Task: estimate the GGA-PBEsol result for brittle cleavage on a (0001) plane containing an interstitial carbon layer in Co (space group P6<sub>3</sub>/mmc, No. 194) (carbon sheet concentration 4.78/nm², equivalent to 1 in every 4 primitive planar cells, neutral supercell, split at an interlayer distance of 1.98 Å).
Answer: max. atomic magnetic moment (rigid opening displacement δ = 2.2 Å) 1.86 μB and largest site magnetic moment with the two halves moved rigidly far apart 1.86 μB

Task: estimate the PBEsol on rescaled r²SCAN geometries result for a free-standing (100) slab, 0.88 nm thick, of CoSi (space group P2<sub>1</sub>3, No. 198) (16 atomic layers, both surfaces Co/Si-terminated and cleaved 0.87 Å above the next Co/Si layer) (remark: functionals differ widely on its moments).
Answer: max. site magnetic moment 0.00 μB

Task: estimate the PBEsol on rescaled r²SCAN geometries result for a freestanding [001]-oriented nanowire, 1 nm in diameter, of TiSi<sub>2</sub> (space group Fddd, No. 70) (bulk lattice parameters ordered a < b < c, periodic unit Ti<sub>16</sub>Si<sub>32</sub> with 48 atoms) (remark: partly reconstructed from the ideal cut; functionals differ widely on its moments).
Answer: max. site magnetic moment 0.20 μB, algebraically smallest magnetic moment on any atom (largest moment defined as positive) 0.00 μB and Σμ_i over all atoms in the 48-atom cell 1.05 μB

Q: What does r²SCAN give for a freestanding [2-1-10]-oriented nanowire, 0.8 nm in diameter, of Ru (space group P6<sub>3</sub>/mmc, No. 194) (10-atom repeat unit) (remark: magnetic here, unlike the bulk, perhaps spuriously; functionals differ widely on its moments)?
A: The max. site magnetic moment is 0.55 μB, the algebraically smallest magnetic moment on any atom (largest moment defined as positive) is -0.09 μB and the Σμ_i over all atoms in the 10-atom cell is 1.34 μB.

Task: estimate the PBEsol on rescaled r²SCAN geometries result for a free-standing 0.81 nm diameter [2-1-10] nanowire of Os (space group P63/mmc) (10 atoms per repeat) (remark: functionals differ widely on its moments; its moments gain little, and may vanish with more k-points).
Answer: max. site magnetic moment 0.00 μB

Task: estimate the PBEsol on rescaled r²SCAN geometries result for a freestanding [110]-oriented nanowire, 1.52 nm in diameter, of RuAl (space group Pm-3m, No. 221) (58 atoms per unit cell, composition Al<sub>29</sub>Ru<sub>29</sub>) (remark: functionals differ widely on its moments).
Answer: max. site magnetic moment 0.27 μB, algebraically smallest magnetic moment on any atom (largest moment defined as positive) -0.02 μB and Σμ_i over all atoms in the 58-atom cell 1.38 μB

Q: What does r²SCAN give for a free-standing (111) slab, 0.37 nm thick, of TiN (space group Fm-3m, No. 225) (3 atomic planes, top and bottom surfaces terminated by titanium) (remark: magnetic here, unlike the bulk, perhaps spuriously)?
A: The max. site magnetic moment is 0.53 μB, the algebraically smallest magnetic moment on any atom (largest moment defined as positive) is -0.53 μB and the Σμ_i over all atoms in the 3-atom cell is 0.00 μB.

Q: What does r²SCAN give for a freestanding [110]-oriented nanowire, 0.62 nm in diameter, of CoSi<sub>2</sub> (space group Fm-3m, No. 225) (9 atoms per unit cell, composition Co<sub>3</sub>Si<sub>6</sub>) (remark: magnetic here, unlike the bulk, perhaps spuriously; functionals differ widely on its moments; another spin state competes)?
A: The max. site magnetic moment is 0.80 μB, the algebraically smallest magnetic moment on any atom (largest moment defined as positive) is -0.01 μB and the Σμ_i over all atoms in the 9-atom cell is 1.81 μB.

Task: estimate the RPBE on rescaled r²SCAN geometries result for a freestanding [110]-oriented nanowire, 0.63 nm in diameter, of Ta (space group Im-3m, No. 229) (8-atom repeat unit) (remark: functionals differ widely on its moments; its moments gain little, and may vanish with more k-points).
Answer: max. site magnetic moment 0.00 μB